Calculated properties

## low-density amorphous InGaZnO4 (5.24 g/cm³), O atom (bonded to 2 In and 1 Ga at 1.88 to 2.14 Å), defect-free, melt-quenched sample 6
HSE06 on r2SCAN geometries results
remark: such values missed their lab check; a learned potential made the glass; the sign means little, as η is near 1
quadrupole coupling C_Q of ¹⁷O: 4.24 MHz